- Mg2PtZn3 (space group R-3m): r²SCAN unscreened Drude plasma frequency ħω_p 6.06 eV, minimum Drude plasma frequency over polarization directions 5.39 eV, position of the lowest plasmon resonance 11.89 eV, negative of the ratio of the real to the imaginary part of the permittivity at 633 nm 0.56, solar absorptance αs (opaque) 33 %, light transmittance τv of a 10 nm layer 23 %
- Co5 V3 (space group #65): r²SCAN unscreened Drude plasma frequency ħω_p 2.60 eV, minimum Drude plasma frequency over polarization directions 2.37 eV, position of the lowest plasmon resonance 16.02 eV, solar absorptance αs (opaque) 42 %, light transmittance τv of a 10 nm layer 15 %, width of the hyperbolic frequency range 0.00 eV
- L10 PtHg: r²SCAN unscreened Drude plasma frequency ħω_p 6.98 eV, minimum Drude plasma frequency over polarization directions 6.19 eV, position of the lowest plasmon resonance 19.88 eV, negative of the ratio of the real to the imaginary part of the permittivity at 633 nm 0.20, solar absorptance αs (opaque) 38 %, light transmittance τv of a 10 nm layer 31 %
- Y4Sn2N (space group I4/mmm): r²SCAN unscreened Drude plasma frequency ħω_p 2.31 eV, minimum Drude plasma frequency over polarization directions 2.13 eV, position of the lowest plasmon resonance 8.63 eV, solar absorptance αs (opaque) 57 %, light transmittance τv of a 10 nm layer 32 %, width of the hyperbolic frequency range 0.00 eV
- Cu1 Mg1 Pt1 Zr1 (space group #216): r²SCAN unscreened Drude plasma frequency ħω_p 4.74 eV, position of the lowest plasmon resonance 13.47 eV, solar absorptance αs (opaque) 44 %, light transmittance τv of a 10 nm layer 32 %, mean imaginary dielectric constant ε₂ due to interband transitions at wavelengths of 800 to 2500 nm 28
- Cu4 Sc1 Ti1 Zn2 (space group #123): r²SCAN unscreened Drude plasma frequency ħω_p 4.31 eV, minimum Drude plasma frequency over polarization directions 4.15 eV, position of the lowest plasmon resonance 13.76 eV, negative of the ratio of the real to the imaginary part of the permittivity at 633 nm 0.20, solar absorptance αs (opaque) 43 %, light transmittance τv of a 10 nm layer 39 %
- Sr2Pd3PtSi4 (space group P-4m2): r²SCAN unscreened Drude plasma frequency ħω_p 5.07 eV, minimum Drude plasma frequency over polarization directions 3.38 eV, position of the lowest plasmon resonance 15.02 eV, negative of the ratio of the real to the imaginary part of the permittivity at 633 nm 1.1, solar absorptance αs (opaque) 32 %, light transmittance τv of a 10 nm layer 43 %
- Er1 Ga1 Pd1 (space group #62): r²SCAN unscreened Drude plasma frequency ħω_p 4.11 eV, minimum Drude plasma frequency over polarization directions 3.26 eV, position of the lowest plasmon resonance 13.87 eV, negative of the ratio of the real to the imaginary part of the permittivity at 633 nm 0.46, solar absorptance αs (opaque) 38 %, light transmittance τv of a 10 nm layer 36 %